DFT results

Crystal & Symmetry & System & Theory & Substitution energy E$_{sub}$ [eV] \\
\hline
AlGaNP & Pmm2 & substitutional Zn on the Ga site, 1 in 8 & GGA-PBE & 0.56 \\